[r2SCAN] monoclinic Fe3Al2B2 in P2/m: bulk modulus = 176 GPa
[r2SCAN+rVV10] Mg2GeTe4 in Pnma: distance to the next valence band = 0.00 eV